Computed values

tetragonal Ti$_5$TaIn$_4$ in P4/mmm; HSE (remark: doubtful: it includes the strain energy of another functional's geometry); ΔH$_f$ -0.2 eV/atom
rhombohedral La$_8$As$_5$S$_3$ in R$\bar{3}$m; r²SCAN; C33 113.3 GPa; C44 59.19 GPa; Poisson's ratio (Voigt–Reuss–Hill average) 0.251; polycrystalline longitudinal sound velocity 4.778 km s⁻¹; polycrystalline transverse sound velocity 2.755 km s⁻¹; Θ$_D$ (elastic) 299.2 K